| formula | case | functional | remark | Cd-projected weight of the conduction-band edge [%] | minority-minus-majority spin splitting of the conduction band minimum (CBM) [eV] |
|---|---|---|---|---|---|
| Cd-doped GaN (P63mc, 2.08% of Ga sites substituted, 9.2×10²⁰ cm⁻³) | without spin-orbit coupling, periodic arrangement of neutral dopant atoms, undoped bulk r2SCAN cell dimensions | LAK on r2SCAN geometries | not checked against measurements | 1.2 | 0.011 |